According to PBE+D3, Ba2H3NSe6 [P-62m] has a V/N of 24.1 Å^3/atom.
According to GFN1-xTB (tight binding), rhombohedral In$_{5}$P$_{4}$Sb [No. 160] has a V/N of 27.9 Å^3/atom.